According to optB88-vdW, the rubidium lanthanum iodide Rb₃LaI₆ (C2/m, #12) has a calculated minimum direct band gap of 3.439 eV.
According to GW (G₀W₀@HSE06), rhombohedral KNbO3 (R3m) has a calculated minimum direct band gap of 5.136 eV.